Calculated properties

compound	space group	case	method	remark	result
the reaction Mo(CH3C(O)CHC(CH2)O)(acac)* → Mo(acac)* + CH3C(O)CHC(CH2)O* on Mo(321)	-	acac: acetylacetonate	harmonic transition-state theory on r²SCAN+rVV10//rev-vdW-DF2	the same calculation in rev-vdW-DF2 missed its lab check on barriers; the barrier may be too low, as DFT didn't follow the whole path	log₁₀ of the forward rate constant kf (s⁻¹) at 200 °C -4.6; log₁₀ of the forward rate constant kf (s⁻¹) at 300 °C -1.4; log₁₀ of the forward rate constant kf (s⁻¹) at 400 °C 0.9; log10 of the reverse rate coefficient in s⁻¹ per surface site at 300 °C, for unit coverages of the reacting species -8.4
gallium antimonide-I	-	Mn(Ga) defect	DD-RSH-CAM	-	Mn–Sb nearest-neighbour bond length for charge 0 2.70 Å; off-center displacement of Mn (charge state 0) 0.09 Å; Mn–Sb nearest-neighbour bond length for charge -1 2.69 Å; off-center displacement of Mn (charge state -1) 0.09 Å
methylated a-SiO2 (SiOCH model) with 2.8 Si-CH3 and 1.4 OH per nm²	-	reaction O-[C3H9Si]* + CoCp2 → O-Co(C5H5)* + [C3H9Si]C5H5 (CoCp2 = bis(cyclopentadienyl)cobalt) at a full inhibitor layer of (dimethylamino)trimethylsilane (bound by SiMe3(NMe2) + H* → SiC3H9* + C2H7N; 0.7 per nm²), simulation cell cross-section 1.45 nm²	r²SCAN+rVV10	not checked against measurements; its electronic state is in doubt; one patch of a glass that a learned potential made; the slab may have a lower form	energy of the separated products relative to the separated reactants 1.95 eV
Ir(CH2CHCH2)(a) → Ir(a) + CH2CHCH2(a) on the (111) face of iridium	-	-	harmonic transition-state theory on r²SCAN+rVV10//rev-vdW-DF2	the same calculation in rev-vdW-DF2 missed its lab check on barriers	log₁₀ of the forward rate constant kf (s⁻¹) at 200 °C 0.7; log₁₀ of the forward rate constant kf (s⁻¹) at 300 °C 2.6; log₁₀ of the forward rate constant kf (s⁻¹) at 400 °C 4.0; log10 of the reverse rate coefficient in s⁻¹ per surface site at 300 °C, for unit coverages of the reacting species 7.7
gas-phase reaction YCp2(NHMe) → YCp2 + NHMe	-	-	a collision-limit estimate on PBE0-D3(BJ)	not checked against measurements	upper bound on log10(k∞/s⁻¹) at 200 °C -21.4; upper bound on log10(k∞/s⁻¹) at 300 °C -14.3; upper bound on log10(k∞/s⁻¹) at 400 °C -9.3
amorphous indium gallium zinc oxide with an atomic ratio of In:Ga:Zn = 4:2:3	-	Zn atom (bonded to 4 O; 2.40 Å from the defect) at interstitial H (charge +1; as a hydroxyl; nearest metals Zn at 2.4 Å, Zn at 2.5 Å, Zn at 2.6 Å, In at 2.8 Å and In at 3.6 Å)	r²SCAN	not checked against measurements; a learned potential made the glass; includes a lasting rearrangement of the glass; without the cell's charged background, about 0.2 eV higher per unit of positive charge; with the core hole its sign may differ	Zn 1s binding energy shift without final-state effects, relative to the Zn average in the defect-free film 0.06 eV; Zn 1s BE shift (initial state only, same atom, defective minus pristine) 0.03 eV
bare W(110)	-	tricarbonyl(trimethylenemethane)ruthenium adsorbed on a full inhibitor layer of pyridine (bound by pyridine → C5H4N* + ½ H2; 4.7 per nm²), less one molecule per cell,, 1.48 nm² cell, gas at 10 Pa	transition-state theory on optB88-vdW//r²SCAN+rVV10	not checked against measurements; with estimated vibrations	log10(θ) at adsorption-desorption equilibrium for the intact molecule, 250 °C, reactions ignored -7.2
TaSi2 (tantalum disilicide)	P6222	free-standing (0001) nanofilm (thickness 0.44 nm), 2-layer slab at 300 K, current in the [11-20] direction	RPBE on rescaled r²SCAN geometries	not checked against measurements	ballistic conductance per unit width G/W 3.98 G₀/nm; G_ballistic/A 0.699 ×10¹⁵ S/m²; ballistic G/A as a fraction of the bulk value 1.89; electrical conductivity normalized to the bulk value for the same constant relaxation time 2.30